La3GaO (space group C2/m) / DFT-LDA / N(E) within ~0.4 eV of E$_{F}$: 0.917 states/eV per atom
tetragonal Cu1 Mg4 O5 (space group I4/m) / v2-sregTM / N(E) within ~0.4 eV of E$_{F}$: 0.188 states/eV per atom / spin polarization around the Fermi energy: -88.75 % / maximum spin magnetic moment on a single atom: 0.625 μB